Calculated properties

compound  case  method  remark  shortest interfacial S-Ru bond, adsorbate S to substrate Ru [angstrom]
atomic S adsorbed on clean Ru(0001)  coverage of 0.99 nm⁻²  rev-vdW-DF2  -  2.31
BuSH adsorbed on bare RuAl(110)  associative (non-dissociative) adsorption at 1.00 nm⁻²  vdW-DF2  at best metastable, as a reacted form is lower in r2SCAN+rVV10  2.45
EtSH adsorbed on bare RuO2(110)  coverage 0.85 per nm², intact  rev-vdW-DF2  at best metastable, as a reacted form is lower in r2SCAN+rVV10  2.42